Calculated properties

At the the study of adsorption in HSE06 (starting from r2SCAN+rVV10's structures) level, the (010) surface of Cu2CdSnTe3S (Cm) (remark: at this coverage) shows an adsorption energy of CH3 by HSE06 of 2.06 eV.